First-principles data

We ran a collision-limit estimate on CCSD(T)//PBE0-D3(BJ) on the gas-phase reaction BCl2(OPh) → BCl2 + OPh (remark: not checked against measurements) and found that its log10 of an upper bound on the high-pressure rate constant in s⁻¹ (200 °C) is -33.8, its log10 of an upper bound on the high-pressure rate constant in s⁻¹ (300 °C) is -24.5 and its log10 of an upper bound on the high-pressure rate constant in s⁻¹ (400 °C) is -17.9.
When the gas-phase reaction Si(NHMe)(NMe2)3 → Si(NMe2)3 + NHMe is calculated with a collision-limit estimate on r2SCAN-D4//PBE0-D3(BJ) (remark: not checked against measurements), the log10 of an upper bound on the high-pressure rate constant in s⁻¹ (200 °C) is -23.7, the log10 of an upper bound on the high-pressure rate constant in s⁻¹ (300 °C) is -16.1 and the log10 of an upper bound on the high-pressure rate constant in s⁻¹ (400 °C) is -10.7.
When the gas-phase reaction Ti(NMe2)(OMe)3 → Ti(NMe2)(OMe)2 + OMe is calculated with a collision-limit estimate on ωB97M(2)//PBE0-D3(BJ) (remark: not checked against measurements), the log10 of an upper bound on the high-pressure rate constant in s⁻¹ (200 °C) is -25.4, the log10 of an upper bound on the high-pressure rate constant in s⁻¹ (300 °C) is -17.6 and the log10 of an upper bound on the high-pressure rate constant in s⁻¹ (400 °C) is -12.1.
We ran a collision-limit estimate on r2SCAN-D4//PBE0-D3(BJ) on the gas-phase reaction Zr(nBu)(NMe2)3 → Zr(NMe2)3 + nBu (remark: not checked against measurements) and found that its log10 of an upper bound on the high-pressure rate constant in s⁻¹ (200 °C) is -8.9, its log10 of an upper bound on the high-pressure rate constant in s⁻¹ (300 °C) is -3.8 and its log10 of an upper bound on the high-pressure rate constant in s⁻¹ (400 °C) is -0.2.